Calculated properties

Crystal & Space group & Method & Lowest optical phonon at the zone centre (negative if imaginary) [cm⁻¹] \\
\hline
Ir5 Mo1 & C2/m & PET-MAD-S 1.6 (machine-learned potential) & 110.2 \\
Ag2 Al1 Ba1 & P63/mmc & DFT-PBEsol & 35.09 \\
ZrNbN & P4/nmm & DFT-PBEsol & 133.5 \\
Nb1 Pd4 & I4/m & SevenNet-l3i5 (machine-learned potential) & 121.5 \\
Au4 Pd3 Sc2 & C2/m & PET-OMAD-S (machine-learned potential) & 70.51 \\
Co2NiCu & R3m & EAM (force field) & 90.85 \\
Ba2 Cu2 Se5 Th1 & C2/m & SevenNet-0 (machine-learned potential) & 36.98 \\
Au1 Cu3 Pd2 & P4/mmm & PET-OMAD-S (machine-learned potential) & 89.94 \\
H6 K2 Ni1 Pd1 & P-3m1 & DFT-PBEsol & 60.85 \\
Hf1 S6 Sn2 & C2/m & MACE-MPA-0+D3(BJ) (machine-learned potential) & 44.54 \\
Rb2PdBr4Cl2 & I4/mmm & PET-OMAD-S (machine-learned potential) & 22.10 \\
Y5Cu4Ga & P4/mmm & DFT-PBEsol & 46.77 \\